Simulation summary

Within HSE03, the (001) surface of V8Mo4Cr (space group C2/m) (9.1 Å film) is found to have a calculated electronic band gap of 0.0 eV. Within r2SCAN+rVV10, a neutral titanium antisite on the cobalt site in Ti₃Co₂Al₃ (space group P6̄2m, No. 189) (24-atom host supercell, chemical potentials taken from the elemental phases) (remark: doubtful: it includes the strain energy of another functional's geometry) is found to have a defect formation energy of 2.3 eV. Within MACE-MPA-0 (machine-learned potential), NbWPtAl₃ (space group R3m, No. 160) is found to have a bulk modulus of 195 GPa. Within r²SCAN, Hg₅SeTe₄ (space group Cm, No. 8) is found to have a shortest interatomic distance of 2.678 angstrom. Within r²SCAN, the (101̄0) surface of HfN (space group P6₃/mmc, No. 194) (5.4 Å thick layer) is found to have a surface energy per unit area of 2.1 J m-2. Within MS-PBEl, a neutral carbon-site vacancy (site 1 of 6) in Ta₃NbV₂C₆ (space group P3m1, No. 156) (48-atom host supercell, chemical potentials taken from the elemental phases) (remark: doubtful: it includes the strain energy of another functional's geometry) is found to have a defect formation energy of 0.2 eV. Within r2SCAN+D3(BJ)-ATM, Te substituting for S in stannite Cu2ZnSiS4 (space group I-42m) (1 in 16) (remark: doubtful: it includes the strain energy of another functional's geometry) is found to have a substitution energy of 1.6 eV. The (010) surface of MgGa5 (space group C2/m) (8.0 Å film) was studied in LDA (remark: doubtful: it includes the strain energy of another functional's geometry), where its surface energy per unit area equals 0.9 J m-2. Within SG4, Nb₂S (space group C2/m, No. 12) is found to have a near-Fermi-level density of states (DOS, window half-width ≈ 0.4 eV) of 0.591 states/eV per atom. Within r²SCAN, Cd₂MgS₃ (space group Cc, No. 9) is found to have an E_f of -1.1 eV/atom. The (100) surface of Mg2AgGaS4 (space group I-42m) (8.5 Å film) was studied in PBEsol, where its E_vac − E_CBM equals 4.7 eV. A neutral Al interstitial in VAl12 (space group Im-3) (52-atom cell, Al-rich) was studied in PBEsol (remark: doubtful), where its defect formation energy equals 1.7 eV. Within HISS, the (112̄0) surface of TiNbMo₄Ru₂ (space group R3̄m, No. 166) (4.4 Å thick layer) (remark: doubtful: it includes the strain energy of another functional's geometry) is found to have a surface energy per unit area of 2.6 J m-2. Nb3Si2 (space group P4/mbm) was studied in optPBE-vdW, where its near-Fermi-level density of states (DOS, window half-width ≈ 0.4 eV) equals 0.598 states/eV per atom. Within SevenNet-l3i5+D3(BJ) (machine-learned potential), Cl substituting for Se (site 2 of 3) in InGa3TeSe3 (space group P3m1) (1 in 12) is found to have a substitution energy of -0.1 eV. Within r2SCAN+SOC, bismuth replacing zirconium in MgZr₃N (space group Pm3̄m, No. 221) (site fraction 1/24) is found to have a near-Fermi-level density of states (DOS, window half-width ≈ 0.4 eV) of 0.592 states/eV per atom. A neutral platinum antisite on the iron site in Fe₃PtNi₄ (space group R3̄m, No. 166) (32 atoms/cell) was studied in r2SCAN+rVV10, where its near-Fermi-level density of states (DOS, window half-width ≈ 0.4 eV) equals 0.786 states/eV per atom, its spin polarization P close to the Fermi level equals -66.19 % and its maximum local spin moment equals 3.117 μB. A neutral manganese antisite on the platinum site in ZrMnPt₂ (space group P4/mmm, No. 123) (32-atom host supercell, chemical potentials taken from the elemental phases) was studied in PBEsol, where its defect formation energy equals 1.8 eV. Silver replacing platinum in PtPdGe₄ (space group R3̄m, No. 166) (site fraction 1/4) was studied in r²SCAN, where its lattice parameter a equals 4.272 angstrom, its lattice constant c equals 20.92 angstrom, its doped-site bond distance d_avg, averaged over the 8 nearest neighbours equals 2.677 angstrom and its per-atom volume change ΔV/V0 equals 1.414 %. Within r²SCAN, the (100) surface of NiSnSb (space group Pmn21) (10.3 Å film) is found to have a surface energy per unit area of 1.0 J m-2. Nickel replacing platinum in Pt₂B (space group P6₃/mmc, No. 194) (site fraction 1/16) was studied in AM05, where its near-Fermi-level density of states (DOS, window half-width ≈ 0.4 eV) equals 0.507 states/eV per atom. Within PET-OMat-S (machine-learned potential), barium replacing rubidium in RbNaMg₂P₂ (space group P4mm, No. 99) (site fraction 1/8) is found to have a substitution energy of -0.8 eV. Within optB86b-vdW, the (100) surface of SrScPt2Zn (space group I-4m2) (10.4 Å film) is found to have a near-Fermi-level density of states (DOS, window half-width ≈ 0.2 eV) of 0.449 states/eV per atom. A 2D sheet of Nb₃WSe₈ (space group Cm, No. 8) (2L) was studied in OFR2, where its near-Fermi-level density of states (DOS, window half-width ≈ 0.2 eV) equals 0.539 states/eV per atom.